Calculated properties

formula & system & method & remark & result \\
\hline
amorphous indium-gallium oxide (1:1 In:Ga) & O atom (bonded to 3 In; 3.08 Å from the defect) at an O vacancy holding two H (charge 0; as two H on metals; the missing O was bonded to 2 In and 1 Ga; nearest metals Ga at 1.7 Å, In at 2.2 Å, In at 2.2 Å, In at 3.6 Å and Ga at 3.7 Å) & HSE06 on r2SCAN geometries & such values missed their lab check; a learned potential made the glass & quadrupole coupling C_Q of ¹⁷O 6.13 MHz \\
amorphous indium gallium zinc oxide with an atomic ratio of In:Ga:Zn = 5:1:3 & O atom (bonded to 2 In and 1 Zn at 2.02 to 2.05 Å), no defects, quench #5 & LAK on r2SCAN geometries & such values missed their lab check; a learned potential made the glass; the sign means little, as η is near 1 & quadrupole coupling C_Q of ¹⁷O 3.79 MHz \\
amorphous In-Zn oxide (In:Zn = 1:2) & O atom (bonded to 1 In and 4 Zn at 1.94 to 2.26 Å), defect-free, quenched sample 5 & r2SCAN with semicore states & such values missed their lab check; a learned potential made the glass & quadrupole coupling C_Q of ¹⁷O -1.36 MHz \\
amorphous gallium-zinc oxide (5:1 Ga:Zn) & O atom (bonded to 3 Ga and 1 Zn; 2.72 Å from the defect) at an O vacancy holding one H (charge -1; as H on metal; the missing O was bonded to 3 Ga; nearest metals Ga at 1.6 Å, Ga at 1.7 Å, Ga at 2.2 Å, Ga at 3.2 Å and Ga at 3.3 Å) & LAK on r2SCAN geometries & such values missed their lab check; a learned potential made the glass; metals trap two of the electrons & quadrupole coupling C_Q of ¹⁷O 3.39 MHz \\
amorphous gallium-zinc oxide (2:1 Ga:Zn) & O atom (bonded to 2 Ga and 2 Zn; to 2 Ga and 1 Zn without the defect; 3.00 Å from the defect) at interstitial H (charge -1; as H on metal; nearest metals Ga at 1.6 Å, Ga at 2.7 Å, Zn at 2.8 Å, Zn at 3.0 Å and Ga at 3.0 Å) & HSE06 on r2SCAN geometries & such values missed their lab check; a learned potential made the glass; usually not the lowest form at this charge; includes a lasting rearrangement of the glass & quadrupole coupling C_Q of ¹⁷O -2.21 MHz \\
amorphous gallium-zinc oxide (1:5 Ga:Zn) & O atom (bonded to 4 Zn; 3.09 Å from the defect) at interstitial H (charge -1; as a hydroxyl; nearest metals Zn at 2.2 Å, Zn at 2.4 Å, Zn at 2.4 Å, Zn at 2.4 Å and Zn at 2.8 Å) & LAK on r2SCAN geometries & such values missed their lab check; a learned potential made the glass; it may ionize in a larger cell; metals trap two of the electrons, and in HSE06 such forms are almost never as stable as charge +1; includes a lasting rearrangement of the glass & quadrupole coupling C_Q of ¹⁷O 0.97 MHz \\
amorphous indium-gallium oxide (2:1 In:Ga) & O atom (bonded to 4 In; 3.99 Å from the defect) at an O vacancy (charge 0; the missing O was bonded to 2 In and 1 Ga; nearest metals Ga at 1.6 Å, In at 1.9 Å, In at 2.6 Å, Ga at 3.1 Å and In at 3.6 Å) & r²SCAN & such values missed their lab check; a learned potential made the glass & quadrupole coupling C_Q of ¹⁷O 3.02 MHz; field-gradient asymmetry η 0.39 \\
amorphous indium gallium zinc oxide with an atomic ratio of In:Ga:Zn = 2:1:2 & O atom (bonded to 1 In, 1 Ga and 1 Zn at 1.87 to 2.12 Å), no defects, quench #5 & r2SCAN with semicore states & such values missed their lab check; a learned potential made the glass & quadrupole coupling C_Q of ¹⁷O 5.53 MHz \\
amorphous indium gallium zinc oxide with an atomic ratio of In:Ga:Zn = 2:3:1 & O atom (neighbours Ga at 1.82 Å (which has 4 O), Ga at 1.93 Å (5 O), In at 2.19 Å (5 O), Zn at 2.31 Å (5 O); 2.58 Å from the defect) at an O vacancy (charge +2; the missing O was bonded to 2 In, 1 Ga and 1 Zn; nearest metals In at 2.3 Å, Zn at 2.3 Å, In at 2.9 Å, Ga at 2.9 Å and Ga at 3.4 Å) & r²SCAN & such values missed their lab check; a learned potential made the glass & quadrupole coupling C_Q of ¹⁷O -3.08 MHz; field-gradient asymmetry η 0.69 \\
amorphous indium-gallium oxide (1:5 In:Ga) & O atom (bonded to 3 Ga at 1.89 to 1.90 Å), no defects, quench #4 & LAK on r2SCAN geometries & such values missed their lab check; a learned potential made the glass & quadrupole coupling C_Q of ¹⁷O 4.51 MHz \\
Ga2O3 (amorphous) & O atom (bonded to 3 Ga at 1.84 to 2.01 Å), no defects, quench #5 & LAK on r2SCAN geometries & such values missed their lab check; a learned potential made the glass & quadrupole coupling C_Q of ¹⁷O 5.73 MHz \\
In2O3 (amorphous) & O atom (bonded to 3 In; to 4 In without the defect; 2.57 Å from the defect) at two interstitial H from a split H2 (charge 0; as one H on metal and a hydroxyl; the metals nearest to either H are In at 1.9 Å, In at 2.1 Å, In at 2.6 Å, In at 2.6 Å and In at 3.1 Å) & HSE06 on r2SCAN geometries & such values missed their lab check; a learned potential made the glass; includes a lasting rearrangement of the glass & quadrupole coupling C_Q of ¹⁷O 3.61 MHz \\
amorphous indium gallium zinc oxide with an atomic ratio of In:Ga:Zn = 1:3:6 & O atom (bonded to 1 Ga and 3 Zn; 3.39 Å from the defect) at an O vacancy holding one H (charge -1; as H on metal; the missing O was bonded to 4 Zn; nearest metals Zn at 1.6 Å, Zn at 1.8 Å, Zn at 1.8 Å, Zn at 2.3 Å and Zn at 3.1 Å) & LAK on r2SCAN geometries & such values missed their lab check; a learned potential made the glass; metals trap two of the electrons, and in HSE06 such forms are almost never as stable as charge +1 & quadrupole coupling C_Q of ¹⁷O 2.41 MHz \\
amorphous indium gallium zinc oxide with an atomic ratio of In:Ga:Zn = 3:2:1 & O atom (bonded to 4 In; 2.96 Å from the defect) at interstitial H (charge -1; as H on metal; nearest metals Ga at 1.6 Å, In at 2.3 Å, Zn at 2.7 Å, In at 2.8 Å and In at 3.3 Å) & HSE06 on r2SCAN geometries & such values missed their lab check; a learned potential made the glass; usually not the lowest form at this charge & quadrupole coupling C_Q of ¹⁷O -1.55 MHz \\
amorphous indium-zinc oxide (1:3 In:Zn) & O atom (bonded to 1 In and 3 Zn; 3.48 Å from the defect) at interstitial H (charge +1; as a hydroxyl; nearest metals Zn at 2.4 Å, In at 2.5 Å, Zn at 2.5 Å, In at 2.6 Å and Zn at 3.0 Å) & r²SCAN & such values missed their lab check; a learned potential made the glass & quadrupole coupling C_Q of ¹⁷O -1.62 MHz; field-gradient asymmetry η 0.67 \\
amorphous indium gallium zinc oxide with an atomic ratio of In:Ga:Zn = 1:3:2 & O atom (bonded to 2 In and 2 Ga; 3.88 Å from the defect) at an O vacancy (charge +2; the missing O was bonded to 2 Ga and 1 Zn; nearest metals Ga at 2.0 Å, Zn at 2.2 Å, Ga at 2.2 Å, Ga at 2.9 Å and Ga at 2.9 Å) & HSE06 on r2SCAN geometries & such values missed their lab check; a learned potential made the glass & quadrupole coupling C_Q of ¹⁷O -2.75 MHz \\
amorphous In-Ga oxide (In:Ga = 1:2) & O atom (bonded to 1 In and 2 Ga at 1.90 to 2.07 Å), defect-free, quenched sample 8 & r2SCAN with semicore states & such values missed their lab check; a learned potential made the glass & quadrupole coupling C_Q of ¹⁷O 4.23 MHz \\
amorphous indium gallium zinc oxide with an atomic ratio of In:Ga:Zn = 1:4:1 & O atom (bonded to 2 Ga and 2 Zn; 2.87 Å from the defect) at an O vacancy (charge +2; the missing O was bonded to 1 Ga and 2 Zn; nearest metals Ga at 2.2 Å, Zn at 2.4 Å, Zn at 2.6 Å, Ga at 3.2 Å and Ga at 3.5 Å) & LAK on r2SCAN geometries & such values missed their lab check; a learned potential made the glass; includes a lasting rearrangement of the glass & quadrupole coupling C_Q of ¹⁷O 3.17 MHz \\
amorphous InGaZnO4 (cooled at 270 K/ps) & O atom (bonded to 1 In and 2 Ga; 3.00 Å from the defect) at interstitial H (charge +1; as a hydroxyl; nearest metals Ga at 2.4 Å, Zn at 2.5 Å, Ga at 3.2 Å, Ga at 3.3 Å and In at 3.4 Å) & LAK on r2SCAN geometries & such values missed their lab check; a learned potential made the glass & quadrupole coupling C_Q of ¹⁷O 5.23 MHz \\
amorphous indium-zinc oxide (5:1 In:Zn) & O atom (bonded to 3 In at 2.06 to 2.17 Å), no defects, quench #5 & r2SCAN with semicore states & such values missed their lab check; a learned potential made the glass & quadrupole coupling C_Q of ¹⁷O 5.29 MHz \\
amorphous In-Zn oxide (In:Zn = 1:5) & O atom (bonded to 4 Zn at 1.90 to 1.97 Å), defect-free, quenched sample 5 & r2SCAN with semicore states & such values missed their lab check; a learned potential made the glass & quadrupole coupling C_Q of ¹⁷O 1.53 MHz \\
amorphous In-Ga-Zn oxide (In:Ga:Zn = 4:1:1) & O atom (bonded to 3 In; 3.71 Å from the defect) at interstitial H (charge -1; as H on metal; nearest metals Zn at 1.7 Å, In at 1.8 Å, Ga at 2.8 Å, In at 3.3 Å and In at 3.4 Å) & LAK on r2SCAN geometries & such values missed their lab check; a learned potential made the glass; usually not the lowest form at this charge & quadrupole coupling C_Q of ¹⁷O 3.99 MHz \\
amorphous indium gallium zinc oxide with an atomic ratio of In:Ga:Zn = 2:1:3 & O atom (bonded to 1 In, 1 Ga and 2 Zn at 1.93 to 2.30 Å), no defects, quench #5 & r2SCAN with semicore states & such values missed their lab check; a learned potential made the glass & quadrupole coupling C_Q of ¹⁷O -1.96 MHz \\
amorphous In-Zn oxide (In:Zn = 2:1) & O atom (bonded to 3 In; 2.73 Å from the defect) at an O vacancy (charge +2; the missing O was bonded to 3 In and 1 Zn; nearest metals Zn at 2.0 Å, In at 2.4 Å, In at 2.5 Å, In at 2.6 Å and In at 3.3 Å) & r²SCAN & such values missed their lab check; a learned potential made the glass & quadrupole coupling C_Q of ¹⁷O -5.00 MHz; field-gradient asymmetry η 0.82 \\